Calculated properties

cation-deficient wurtzite Zn₀.₆₇Mg₀.₃₃O with 6.25% of cation sites vacant to compensate Sc on 12.5% of cation sites, zero stress, one Zn₂₃Mg₁₆Sc₆O₄₈ special quasirandom structure (SQS) | r2SCAN+rVV10 (remark: not checked against measurements; functionals disagree widely) | kt^2 51.3 %